DFT results

ωB97M(2)//PBE0-D3(BJ) run on the gas-phase reaction SnCl3(NSi2H6) → SnCl3 + NSi2H6, NSi2H6: disilylamido (remark: not checked against measurements) finished: bond dissociation enthalpy at 298 K = 339.9 kJ/mol
ωB97M-V//PBE0-D3(BJ) run on gas-phase reaction SnCl4(py) → SnCl4 + pyridine, py: pyridine (remark: not checked against measurements) finished: bond dissociation enthalpy at 298 K = 64.0 kJ/mol, Gibbs energy of reaction at 298 K and 1 bar = 18 kJ/mol, Gibbs energy of reaction at 500 K and 1 bar = -15 kJ/mol, Gibbs energy of reaction at 700 K and 1 bar = -48 kJ/mol
CCSD(T)//PBE0-D3(BJ) run on gas-phase reaction SiF3Cl → SiF2Cl + F finished: bond dissociation enthalpy at 298 K = 675.1 kJ/mol
r²SCAN-D4//PBE0-D3(BJ) run on the gas-phase reaction Mo(CF3)F5 → MoF5 + CF3 finished: bond dissociation enthalpy at 298 K = 114.8 kJ/mol
PBE0-D3(BJ) run on gas-phase reaction SbMe2F → SbMe2 + F finished: bond dissociation enthalpy at 298 K = 445.5 kJ/mol, reaction entropy at 298 K and 1 bar = 131 J/(mol K)
ωB97M-V//PBE0-D3(BJ) run on gas-phase reaction Mg(acac)2(NH2Me) → Mg(acac)2 + MeNH2, acac: acetylacetonato (remark: not checked against measurements) finished: bond dissociation enthalpy at 298 K = 61.8 kJ/mol, Gibbs energy of reaction at 298 K and 1 bar = 20 kJ/mol, Gibbs energy of reaction at 500 K and 1 bar = -11 kJ/mol, Gibbs energy of reaction at 700 K and 1 bar = -41 kJ/mol
CCSD(T)//PBE0-D3(BJ) run on gas-phase reaction SnCl2(thf) → SnCl2 + THF, thf: tetrahydrofuran (remark: not checked against measurements) finished: bond dissociation enthalpy at 298 K = 84.7 kJ/mol
ωB97M-V//PBE0-D3(BJ) run on gas-phase reaction Ru(hfac)2(CO)2 → Ru(hfac)(CO)2 + hfac, hfac: hexafluoroacetylacetonato (remark: not checked against measurements) finished: bond dissociation enthalpy at 298 K = 336.8 kJ/mol, Gibbs energy of reaction at 298 K and 1 bar = 265 kJ/mol, Gibbs energy of reaction at 500 K and 1 bar = 215 kJ/mol, Gibbs energy of reaction at 700 K and 1 bar = 165 kJ/mol